gaseous GeMe3F, name: fluorotrimethylgermane / ωB97X-D3(BJ) / ZPVE: 3.060 eV
F-substituted anatase TiO$_{2}$ with 4 F on the O sublattice and 1 vacancy on the Ti sublattice per 8 f.u., minimum-energy configuration among those examined, symmetry P2, at zero applied stress, ideal anatase axes ordered a ≤ b / DFT (LDA) (remark: not checked against measurements; includes local shifts around the defects) / mean Ti polar displacement along the a axis: 0.012 angstrom / average polar shift of Ti in the b direction: 0.012 angstrom / average polar displacement of Ti along c: 0.000 angstrom / point-charge polarization with formal ionic charges: 3.1 μC cm⁻²
amorphous HfO$_{2}$ on amorphous InGa$_{3}$Zn$_{2}$O$_{8}$, interface (2) / DFT-r2SCAN (remark: one small model of the interface; the same calculation in HSE06 missed its lab check) / E$_{V}$(a-InGa$_{3}$Zn$_{2}$O$_{8}$) − E$_{V}$(a-HfO$_{2}$): 0.08 eV / CBO, CBM of a-HfO$_{2}$ minus CBM of a-InGa$_{3}$Zn$_{2}$O$_{8}$: 2.66 eV
substrate-free ZrO$_{2}$ film with a thickness of 6 cation layers, cut parallel to the (001) plane of the polar Pca21 crystal, biaxially strained by +1.5%, positive and negative faces capped with OH⁻ and H⁺ respectively, 1 of each per 27 Å² cell, polar axis [001] / r2SCAN+rVV10 (remark: not checked against measurements) / in-plane stress along the 5.14 Å cell edge in the bulk crystal at the same strain (tensile positive): 6.47 GPa / in-plane σ$_{bulk}$ perpendicular to the 5.14 Å cell edge at the same strain (σ > 0 in tension): 6.05 GPa / bulk shear stress magnitude τ at the same strain (in-plane, along the 5.14 Å cell edge): 0.02 GPa / longitudinal surface stress along the 5.14 Å edge of the surface cell (negative if compressive): 1.53 N/m / surface stress f$_{⊥}$ (perpendicular to the 5.14 Å cell edge, positive for tension): -0.27 N/m / unsigned shear surface stress along the cell's 5.14 Å side: 2.30 N/m
Si-doped InP (F-43m, 3.1×10²⁰ cm⁻³, 1.56% of In sites substituted), neutral dopants in a periodic supercell, lattice constants fixed at the undoped r2SCAN+rVV10 values, without SOC / DFT-r2SCAN (remark: the same calculation in HSE06 missed its lab check) / shift of the absorption onset to higher energy on filling the rigid bands of the undoped host with as many electrons: 0.893 eV / electron optical mass (pristine host, rigid-band model, same carrier concentration): 0.258 m₀ / unscreened plasma energy of the undoped host in the rigid-band approximation at the same electron concentration: 1.28 eV
the reaction CH2N* → CH2* + N* on Ni/Si-terminated NiSi(111) / RPBE//rev-vdW-DF2 (remark: not checked against measurements) / energy change of the surface reaction, each species adsorbed on its own: -0.02 eV
clean (110) surface of GaAs, reaction Al(CH3)3(g) → Al(CH3)2* + CH3* (dissociative adsorption; Al(CH3)2 goes to the Ga atom and CH3 to the As atom) at two top atoms that surface each other across a trough (bare Ga and bare As), 1.35 nm² supercell / r2SCAN+rVV10 / d_Al-Ga (new bond, final state): 2.45 angstrom / d_C-As (new bond, final state): 1.97 angstrom
the reaction Mo(CO)6* + O* → Mo(CO)5* + CO2* on Mo(110) precovered with 9.1 O per nm², 1.75 nm² cell / rev-vdW-DF2 (remark: this method missed its lab check on clean surfaces' barriers; the barrier may be too high, as the path starts above the reactants' lowest state; the saddle has no imaginary mode on a rigid slab) / barrier height from the separately adsorbed reactants: 2.39 eV
inward diffusion of O at the Ni-terminated δ-Ni2Si(100) surface, axes b < a < c, the most weakly bound atom of an adsorbed layer of 5.7 O atoms/nm² (3 per cell), with the others left on the surface, from its most stable site up to 2.15 Å deep to that 2.15 to 4.3 Å deep / BEEF-vdW on rescaled rev-vdW-DF2 geometries (remark: not checked against measurements; a whole plane shifted sideways, so it may depend on the slab's size) / E$_{a}$ (overall, without ZPE): 2.21 eV
wurtzite GaN (P63mc), Y on Ga's site next to a vacancy of Ga, in the lowest form on its migration path / DFT-HSE06 (remark: a rival form or path lies close; not checked against measurements) / minimum principal component of the elastic dipole tensor, charge state -3, Fermi level at the valence band maximum (positive for expansion): 1.9 eV / median eigenvalue of P$_{ij}$ for q = -3 and E$_{F}$ = E$_{v}$ (positive = lattice expansion): 21.2 eV / largest principal value of the elastic dipole tensor in charge state -3 with the Fermi level at the VBM (positive for lattice expansion): 22.9 eV
adsorbed NH on the Si-terminated (011) facet of PtSi (axes chosen so that b < a < c) / RPBE//rev-vdW-DF2 (remark: the same calculation in rev-vdW-DF2 missed its lab check; the surface itself rearranges) / formation energy with NH$_{3}$(g) and H$_{2}$(g) as reference states: 0.57 eV
4H-SiC (P63mc), Be on C's site, on the quasi-cubic site of C, net spin 2 μB at charge 0 and 1 μB at charge -1 / HISS (remark: the same atoms are lower as another defect; the spin is unsure; such barriers missed their lab check, and real ones can be far lower) / Marcus electron-capture barrier, q = 0: 0.79 eV / Marcus barrier for valence-band hole capture by the -1 charge state: 1.17 eV